crystal & symmetry & case & theory & remark & result \\
\hline
silicon carbodiimide nitride & No. 41 & Zr incorporated on the C sublattice (ZrC) & hybrid DFT (HSE06) & this charge state isn't settled & distance between Zr and its nearest neighbor N in the -2 charge state 1.89 Å; Zr displacement from the ideal lattice site, charge state -2 1.80 Å; distance between Zr and its nearest neighbor N in the -4 charge state 1.92 Å; Zr displacement from the ideal lattice site, charge state -4 1.51 Å \\
Ge(111) surface with each topmost Ge atom bonded to one H atom & - & etch step (*Ge)Ge(OH)3 + H2O(g) → *GeH + Ge(OH)4(g) (H2O breaking the last Ge-Ge back bond), 1.25 nm² cell & transition-state theory on rev-vdW-DF2//r2SCAN+rVV10 & r2SCAN+rVV10 missed its lab check on barriers & log₁₀[r(1 Torr, 25 °C)/s⁻¹] for reaction from the gas phase (r per free site) -19.6; log₁₀[r(1 Torr, 250 °C)/s⁻¹] for reaction from the gas phase (r per free site) -10.4; log₁₀[r(1 Torr, 600 °C)/s⁻¹] for reaction from the gas phase (r per free site) -5.4; base-10 logarithm of the first-order rate constant in s⁻¹ for reaction of the adsorbed reactant at 25 °C -16.1; base-10 logarithm of the first-order rate constant in s⁻¹ for reaction of the adsorbed reactant at 250 °C -3.9; base-10 logarithm of the first-order rate constant in s⁻¹ for reaction of the adsorbed reactant at 600 °C 2.5 \\
rutile germanium(IV) oxide & - & Tc incorporated on the Ge sublattice (TcGe), charge +1, spin 1, about C2h symmetry, nucleus: Ge with 6 O at 1.85 to 1.91 Å, 3.48 Å from the atom with the most spin, mean of 4 alike & r2SCAN on HSE06 geometries & the ground state is unsure & nuclear quadrupole coupling constant CQ of ⁷³Ge 14.2 MHz; Voronoi atomic spin population ρ 0.004 electrons \\
carbon & No. 227 & Co substitutional (CoC), charge -2, spin 3/2, about Td symmetry, nucleus: Co with 4 C at 1.78 Å, part of the defect and with the most spin & DD-PBE0 on HSE06 geometries & not checked against measurements & quadrupolar coupling constant CQ of ⁵⁹Co 0.00 MHz \\
GaN(0001)–Al2O3 interface structure & - & N atom (bonded to 3 Ga at 1.84 to 1.87 Å; 2.0 Å from the defect's centre; 4.2 Å into the GaN from the interface at the Ga face (0001) of GaN) at a Ga vacancy (charge +2; spin moment 1 μB; 3.4 Å into the GaN from the interface at the Ga face (0001) of GaN) in a stack & r2SCAN ΔSCF on HSE06 geometries & atoms' shifts narrowly missed their lab check; one small model of the interface; the glass has partly ordered; the mean of any spin-split line; includes a wider rearrangement of the stack; atoms move off their sites; not converged with the cell's size & N 1s binding energy shift referenced to the average in the interior of defect-free GaN -1.23 eV \\
H-passivated Si(111) surface with one H per top-layer Si & - & ordered monolayer of the alkene C8H3F5 (Si-H* + R-CH=CH2 → Si-CH2CH2R*, R = pentafluorophenyl), 3.13 molecules per nm², 2 per cell & rev-vdW-DF2 & this kind of calculation missed its lab check & d_SAM (top uncoated-surface atom to top adsorbate atom, excl. H) 8.3 Å \\
zinc blende Ge0.5Si0.5 & - & Cd incorporated on the Si sublattice (CdSi), ordered model, charge -2 & DFT (r2SCAN) & - & Cd-Ge bond length (4 nearest Ge atoms) 2.52 Å; k_stretch(Cd–Ge) for the 4 nearest Ge atoms 6.6 eV/Å² \\
alpha-quartz silicon(IV) oxide & - & Al–Zr complex (AlSi–ZrSi), net spin 1 μB at charge 0 and 0 μB at charge -1 & HISS + one-dimensional multiphonon theory with HSE06 coupling & the pair isn't bound at some charges; from an extrapolated curve; near or past the s-wave limit, so it only shows fast capture; depends on where the coupling is taken; such values missed their lab check badly, and real capture can be far faster & direct multiphonon-emission cross section for valence-band hole capture at 300 K, q = -1 1.1e-13 cm² \\
h-BN & P63/mmc & vacancy of B, net spin 1 μB at charge 0 and 2 μB at charge -1 & HISS + one-dimensional multiphonon theory with HSE06 coupling & may be a broken-symmetry spin state; other routes probably dominate; such values missed their lab check badly, and real capture can be far faster & direct multiphonon-emission cross section for valence-band hole capture at 300 K, q = -1 3.3e-24 cm² \\
wurtzite aluminium nitride & No. 186 & Si–vacancy complex (SiAl–VN), net spin 1 μB at charge +1 and 0 μB at charge 0 & DD-r2SCAN & such values missed their lab check & Franck–Condon shift dFC in charge state +1, from the geometry of charge state 0 0.83 eV; Huang–Rhys S of the final charge state +1 after a vertical transition at the geometry of charge state 0 14; ħω_eff, charge state q = +1, along the +1/0 configuration coordinate 50 meV; Franck–Condon shift dFC in charge state 0, from the geometry of charge state +1 0.80 eV; Huang–Rhys S of the final charge state 0 after a vertical transition at the geometry of charge state +1 13; ħω_eff, charge state q = 0, along the +1/0 configuration coordinate 52 meV \\
Si-Ge bond breaking by F⁻(aq) in SiGe modeled as a SiH2(GeH3)-GeH3 cluster & - & 6 further explicit waters, etchant at 1 mol/L, associative path & PBE0-D3(BJ)/SMD//B3LYP-D4 & this method missed its lab check; no saddle was found, so a constrained structure stands in for it & ΔG‡(TS2) with respect to the separated reactants for Si–Ge bond scission at 25 °C 81.0 kJ mol⁻¹; Gibbs free energy of TS3 (Si-O bond formation) relative to the separated reactants at 25 °C 80.8 kJ mol⁻¹ \\
ordered Ga0.125Al0.875N & No. 8 & K incorporated on the Al sublattice (KAl), an ordered alloy, on the 2a site with 4 N neighbours at a mean 1.90 Å & hybrid DFT (HSE06) & a lower state may be missing & E_ZPL (electron capture, initial charge -1) 3.05 eV; structural relaxation energy after a defect of charge -1 captures an electron 0.88 eV; average phonon energy ⟨ħω⟩ for electron trapping at a defect of charge -1 71 meV; Huang–Rhys factor (lower bound) for electron capture in the -1 charge state 12.4; classical barrier for electron capture by multiphonon emission at a center of charge -1 1.34 eV; PL band maximum ħω_max for radiative capture of a CBM electron in charge state -1 2.17 eV \\
rutile SnO2 & P42/mnm & Re on Sn's site, net spin 0 μB at charge +3 and 1 μB at charge +2 & DFT (r2SCAN) & one charge would lose its carrier to a band & mass-weighted structural difference ΔQ = (Σ mi ΔR_i²)^½ between charge states +3 and +2 1.99 amu^½ Å; peak atomic displacement for the +3/+2 charge-state pair 0.09 Å \\
trimolybdenum silicide & No. 223 & Cr3Si-type structure, in tension along [110], other stresses relaxed & DFT (r2SCAN) & past the first instability in r2SCAN & stiffness of the softest long-wavelength acoustic mode at a tensile strain of 20% 22.0 GPa \\
OsAl & No. 221 & free-standing 0.78 nm thick (111) film, 9 atomic layers, both faces Al-terminated, 300 K, current along [1-21] & DFT (r2SCAN) & not checked against measurements & ballistic conductance per unit width at E − EF = -0.2 eV 8.19 G₀/nm; ballistic conductance per unit width at E − EF = -0.1 eV 6.54 G₀/nm; ballistic conductance per unit width at E − EF = +0.1 eV 7.74 G₀/nm; ballistic conductance per unit width at E − EF = +0.2 eV 7.36 G₀/nm \\
gaseous BCl(AsH3) & - & name: (arsine)chloroboron & G0W0@ωB97X-D3(BJ)//ωB97X-D3(BJ) & not checked against measurements & binding energy of occupied level 6, counted from the highest, with levels of like energy grouped 20.5 eV; binding energy of occupied level 7, counted from the highest, with levels of like energy grouped 26.9 eV \\